Calculated properties

RuSeTe in P21/c was studied in MGGAC, where its computed smallest direct gap equals 1.687 eV.
Within SG4, substitutional Zn on the Ga site (Zn_Ga) in Ga2Sr3As4 in C2/m (1 in every 6 substituted) is found to have a density of states within about 0.4 eV of the Fermi level of 0.198 states/eV per atom.
A neutral Si vacancy (V_Si) in orthorhombic NiTiSi in Pnma (24 atoms per supercell, pure elements as reference) was studied in LDA (remark: doubtful: it includes the strain energy of another functional's geometry), where its formation energy equals 4.3 eV.
Within GGA-PBEsol, Gd substituting for Mo in MoP2 in Cmc21 (1 in 12) is found to have a density of states within about 0.4 eV of the Fermi level of 0.251 states/eV per atom, a spin polarisation near the Fermi level of -1.98 %, a net spin moment of the cell of 7.082 μB and a largest spin moment on one atom of 6.852 μB.
A neutral B vacancy (site 2 of 2) in Ga2B3P5 in Imm2 (30-atom cell, from the pure elements) was studied in r2SCAN+D3(BJ), where its formation energy equals 3.3 eV.
Within r2SCAN+SOC, AgSrBa2(100) surface in Pnma (8.5-Å-thick slab) is found to have a density of states within about 0.2 eV of the Fermi level of 1.217 states/eV per atom.
The (100) surface of LuCu2Si2 in I4/mmm (3.9 Å film) was studied in r²SCAN, where its work function equals 4.2 eV.
AlAu8(101) surface in I4/mmm (3.6-Å-thick slab) was studied in HSEsol, where its computed band gap equals 0.0 eV.
Substitutional In on the Pb site (In_Pb) in PbMgF6 in R-3 (1 in every 4 substituted) was studied in HSE (remark: doubtful: it includes the strain energy of another functional's geometry), where its substitution energy equals 1.5 eV.
Within HSE, the (010) surface of Sc2WBiO8 in Cmmm (3.4 Å film) is found to have a density of states within about 0.2 eV of the Fermi level of 0.064 states/eV per atom.
Cd3PCl3 in Pm was studied in r2SCAN+rVV10, where its computed widest gap near the Fermi level equals 1.611 eV and its computed gap between filled and empty levels equals 1.611 eV. Experimentally, Cd3PCl3 (phase not stated) has an optical gap of 2.7 eV (UV-visible absorption).
RhIrPt2 in F222 was studied in r²SCAN, where its density equals 19.49 g/cm³, its mean distance to the nearest neighbour equals 2.739 Å, its mean distance from Pt to its 12 nearest neighbours equals 2.743 Å and its mean distance from Ir to its 12 nearest neighbours equals 2.743 Å.